Simulation summary

Calculations on the (011) surface of black P [Cmce] (ending in P over P) with r2SCAN+rVV10 yield a change in distance of the outermost P atoms from the slab midplane on relaxation of -0.49 Å.

With r2SCAN meta-GGA, we obtain for the (11-1) surface of Al2Si2O7 [C2/c] (ending in 2 O over AlO) a change in distance of the outermost O atoms from the slab midplane on relaxation of -0.18 Å.

Calculations on the (100) surface of TaNb2Mo3 [P4/mmm] (outermost layer a half-occupied layer of Mo, subsurface TaNb2) with r2SCAN meta-GGA yield a change in distance of the outermost Mo atoms from the slab midplane on relaxation of -0.14 Å.

Calculations on the (11-1) surface of Zr(C2O4)(OH)2 [C2/c] (outermost layer H, subsurface O) with r2SCAN meta-GGA yield a change in distance of the outermost H atoms from the slab midplane on relaxation of 0.04 Å.

Calculations on the (0001) surface of hcp gadolinium [P63/mmc] (outermost layer Gd, subsurface Gd) with r2SCAN meta-GGA yield a change in distance of the outermost Gd atoms from the slab midplane on relaxation of -0.06 Å.

Calculations on the (001) surface of LaBiIn2Se4 [P2/m] (outermost layer a half-occupied layer of In, subsurface 2 Se) with r2SCAN+rVV10 yield a change in distance of the outermost In atoms from the slab midplane on relaxation of -0.29 Å.

Calculations on the (01-12) surface of Ba3ZrSn2O9 [P-3m1] (outermost layer a half-occupied layer of O, subsurface BaSnO, 2 O and BaZrO) with r2SCAN meta-GGA yield a change in distance of the outermost O atoms from the slab midplane on relaxation of 0.38 Å.

With r2SCAN meta-GGA, we obtain for the (101) surface of scheelite LuNbO4 [I41/a] (ending in O over Lu) a change in distance of the outermost O atoms from the slab midplane on relaxation of 0.09 Å.

With r2SCAN+rVV10, we obtain for the (100) surface of rubidium calcium bromide (RbCaBr3) [Pnma] (outermost layer 2 Br, subsurface Rb) a change in distance of the outermost Br atoms from the slab midplane on relaxation of -0.19 Å.

Calculations on the (114) surface of MnPt4Zn3 [I4/mmm] (outermost layer MnPt4Zn3, subsurface MnPt4Zn3) with r2SCAN meta-GGA yield a change in distance of the outermost Zn atoms from the slab midplane on relaxation of 0.07 Å, a change in distance of the outermost Pt atoms from the slab midplane on relaxation of -0.10 Å and a change in distance of the outermost Mn atoms from the slab midplane on relaxation of 0.08 Å.

With r2SCAN meta-GGA, we obtain for the (100) surface of ScAg2Al [Fm-3m] (outermost layer a half-occupied layer of Ag, subsurface ScAl) a change in distance of the outermost Ag atoms from the slab midplane on relaxation of -0.15 Å.

With r2SCAN meta-GGA, we obtain for the (001) surface of CoSF [P2/m] (ending in half a plane of F over half a plane of Co, half a plane of F and S) a change in distance of the outermost F atoms from the slab midplane on relaxation of 0.04 Å.

Calculations on the (101) surface of UCoAs2 [P4/nmm] (outermost layer As, subsurface CoAs) with r2SCAN meta-GGA yield a change in distance of the outermost As atoms from the slab midplane on relaxation of -0.01 Å.

Calculations on the (001) surface of MgTiZn2 [P4/mmm] (ending in half a plane of MgTi over 2 Zn) with r2SCAN meta-GGA yield a change in distance of the outermost Mg atoms from the slab midplane on relaxation of 0.39 Å and a change in distance of the outermost Ti atoms from the slab midplane on relaxation of -1.51 Å.

Calculations on the (210) surface of Ba2MgSeO6 [Fm-3m] (outermost layer a half-occupied layer of Ba2O2, subsurface O) with r2SCAN meta-GGA yield a change in distance of the outermost Ba atoms from the slab midplane on relaxation of -0.11 Å and a change in distance of the outermost O atoms from the slab midplane on relaxation of 0.05 Å.

With r2SCAN+rVV10, we obtain for the (010) surface of Ba2GeSe2S2 [P21/m] (outermost layer Se, subsurface Ba2GeS2) a change in distance of the outermost Se atoms from the slab midplane on relaxation of -0.11 Å.

Calculations on the (100) surface of PrIrIn5 [P4/mmm] (outermost layer a half-occupied layer of In, subsurface PrIrIn2) with r2SCAN meta-GGA yield a change in distance of the outermost In atoms from the slab midplane on relaxation of -0.02 Å.

With r2SCAN meta-GGA, we obtain for the (10-11) surface of Co2Ni7 [P-31m] (outermost layer a half-occupied layer of Ni, subsurface CoNi2) a change in distance of the outermost Ni atoms from the slab midplane on relaxation of -0.13 Å.

Calculations on the (001) surface of LiCaSb [Pnma] (outermost layer Li, subsurface Sb) with r2SCAN meta-GGA yield a change in distance of the outermost Li atoms from the slab midplane on relaxation of -0.05 Å.

Calculations on the (010) surface of FePSe [P21/c] (ending in PSe over Fe) with r2SCAN meta-GGA yield a change in distance of the outermost Se atoms from the slab midplane on relaxation of 0.10 Å and a change in distance of the outermost P atoms from the slab midplane on relaxation of -0.13 Å.

With r2SCAN meta-GGA, we obtain for the (110) surface of B1 lutetium monoselenide (outermost layer a half-occupied layer of LuSe, subsurface LuSe) a change in distance of the outermost Lu atoms from the slab midplane on relaxation of -0.42 Å and a change in distance of the outermost Se atoms from the slab midplane on relaxation of 0.22 Å.

With r2SCAN meta-GGA, we obtain for the (010) surface of Sr6Mg7H26 [C2/m] (outermost layer a half-occupied layer of Mg2H16, subsurface Sr6Mg5H10) a change in distance of the outermost Mg atoms from the slab midplane on relaxation of 0.17 Å.

Calculations on the (110) surface of CrVO4-type indium vanadate (outermost layer a half-occupied layer of In, subsurface O) with r2SCAN meta-GGA yield a change in distance of the outermost In atoms from the slab midplane on relaxation of -1.21 Å.

Calculations on the (11-1) surface of CaWF5 [C2/c] (outermost layer a half-occupied layer of W, subsurface 2 F) with r2SCAN+U yield a change in distance of the outermost W atoms from the slab midplane on relaxation of -0.93 Å.

With r2SCAN+rVV10, we obtain for the (101) surface of Bi2SeS2 [Immm] (outermost layer a half-occupied layer of Se, subsurface S) a change in distance of the outermost Se atoms from the slab midplane on relaxation of -0.03 Å.

With r2SCAN meta-GGA, we obtain for the (103) surface of lithium cuprate (Li2CuO2) [Immm] (outermost layer Li, subsurface O) a change in distance of the outermost Li atoms from the slab midplane on relaxation of 0.06 Å.

Calculations on the (110) surface of YPd2Bi [Fm-3m] (outermost layer YPd2Bi, subsurface YPd2Bi) with r2SCAN meta-GGA yield a change in distance of the outermost Y atoms from the slab midplane on relaxation of 0.00 Å, a change in distance of the outermost Pd atoms from the slab midplane on relaxation of -0.22 Å and a change in distance of the outermost Bi atoms from the slab midplane on relaxation of 0.13 Å.

Calculations on the (110) surface of Bi2TeO6 [Cmce] (ending in half a plane of TeO2 over O) with r2SCAN meta-GGA yield a change in distance of the outermost O atoms from the slab midplane on relaxation of -0.02 Å and a change in distance of the outermost Te atoms from the slab midplane on relaxation of 0.16 Å.

With r2SCAN meta-GGA, we obtain for the (001) surface of Na3ScF6 [P21/c] (ending in NaF over F) a change in distance of the outermost F atoms from the slab midplane on relaxation of 0.05 Å and a change in distance of the outermost Na atoms from the slab midplane on relaxation of -0.23 Å.

With r2SCAN+rVV10, we obtain for the (001) surface of Ta5S8 [C2/m] (outermost layer TaS, subsurface S) a change in distance of the outermost S atoms from the slab midplane on relaxation of 0.03 Å and a change in distance of the outermost Ta atoms from the slab midplane on relaxation of -0.31 Å.

With r2SCAN meta-GGA, we obtain for the (001) surface of Ce2Ni5B4 [C2/m] (outermost layer a half-occupied layer of Ni, subsurface Ce) a change in distance of the outermost Ni atoms from the slab midplane on relaxation of -0.16 Å.

Calculations on the (100) surface of In2GaAs3 [I-4m2] (outermost layer In2GaAs3, subsurface In2GaAs3) with r2SCAN+rVV10 yield a change in distance of the outermost In atoms from the slab midplane on relaxation of -0.44 Å and a change in distance of the outermost Ga atoms from the slab midplane on relaxation of -0.51 Å.